Calculations on a neutral H interstitial in Ru2CuO6 in P42/mnm (36-atom cell, from the pure elements) with PBEsol yield a formation energy of -0.90 eV. Calculations on a neutral Sb vacancy (next to 1 Au, 1 Co and 2 Sb) in Co3AuSb12 in R-3 (32-atom cell, from the pure elements) with HSE06 (remark: doubtful: it includes the strain energy of another functional's geometry) yield a formation energy of 1.72 eV. With mBEEF, we obtain for the (110) surface of LiTl in Pm-3m (12.1 Å film) (remark: doubtful) a density of states within about 0.2 eV of the Fermi level of 0.356 states/eV per atom. Calculations on AuIn2SnBi in P3m1 with LDA yield a density of states within about 0.2 eV of the Fermi level of 0.480 states/eV per atom. With LDA, we obtain for AlGaN₂Sc₄ in P-6m2, no. 187 a density of states within about 0.2 eV of the Fermi level of 0.562 states/eV per atom. Calculations on the (010) surface plane of C₆Nb₂Ta₃V in C2/m, no. 12 (9.3 Å slab) with r2SCAN yield a surface energy of 3.32 J/m². With PBEsol, we obtain for the (001) surface of BaAs2P in C2/m (9.0 Å film) (remark: doubtful: the gap is so narrow that the bands may be crossed or inverted) a computed smallest direct gap of 0.053 eV. With PBEsol, we obtain for AlInN₄Sc₂ in P4mm, no. 99 (remark: without LO-TO splitting) a highest zone-center phonon frequency of 734 cm⁻¹. With CHGNet 0.3.0 (machine-learned potential), we obtain for the (100) surface of Ba2UCuO6 in I4/m (8.5 Å film) a surface energy of 0.62 J/m². With r2SCAN, we obtain for a (110) surface slab of ordered Ba₀.₇₅Ca₀.₂₅ (ca. 14 Å thick, outermost barium exchanged for strontium) a work function of 2.55 eV. With r2SCAN, we obtain for a (110) surface slab of NRhZr₃ (slab thickness of about 9 Å, indexed in the ordered cell, Zr atoms nearest the surface replaced with Hf) a work function of 3.43 eV. Calculations on a 2D sheet of Hf₂PtSe₃Te₃ in Cm, no. 8 (2L) with r2SCAN+D3(BJ) yield a cleavage energy of 0.37 J/m². With HSE06, we obtain for the (100) surface plane of CaLa₂Ru in C2/m, no. 12 (12.6 Å slab) a computed band gap of 0.00 eV. Calculations on BaSrCa2Pt in P4/mmm with r2SCAN yield a density of states within about 0.4 eV of the Fermi level of 0.767 states/eV per atom. With mBEEF, we obtain for the (100) surface plane of Ga₂GeMgN₄ in I-42m, no. 121 (11.4 Å slab) an ionization potential of 6.21 eV. Calculations on the neutral carbon vacancy (site 1 of 9) in C₉Ge₅Si₂ in Pm, no. 6 (32-atom cell, μ_i = μ_i(pure element)) with PBEsol yield a formation energy of 0.38 eV.